{"compound": "CrFeBr6", "system": "two-dimensional structure", "method": "revPBE", "remark": "not the ground state", "total magnetic moment per atom [Bohr magnetons per atom]": 1.00}
{"compound": "CdZnMn4O8", "space_group": "F222", "system": "-1.5% biaxial strain in the (001) plane", "method": "PBEsol", "total magnetic moment per atom [Bohr magnetons per atom]": 0.00}
{"compound": "MnNiTi2O6", "space_group": "R3", "method": "vdW-DF2", "remark": "not the ground state", "total magnetic moment per atom [Bohr magnetons per atom]": 0.70}
{"compound": "CoNiCu2", "space_group": "P4mm, No. 99", "system": "under biaxial strain of -3.6% in the (001) plane", "method": "LDA", "total magnetic moment per atom [Bohr magnetons per atom]": 0.44}
{"compound": "VNbO4", "space_group": "Cmmm", "method": "PBEsol", "total magnetic moment per atom [Bohr magnetons per atom]": 0.31}
{"compound": "MnFeNi2", "space_group": "Imm2, No. 44", "system": "under biaxial strain of +1.5% in the (001) plane", "method": "LDA", "total magnetic moment per atom [Bohr magnetons per atom]": 0.00}
{"compound": "Li3FeN2 (lithium iron nitride)", "space_group": "Ibam, No. 72", "system": "P = 8 GPa", "method": "RPBE", "total magnetic moment per atom [Bohr magnetons per atom]": 0.16}
{"compound": "TiNiTl", "space_group": "P-62m", "method": "optB86b-vdW", "total magnetic moment per atom [Bohr magnetons per atom]": 0.14}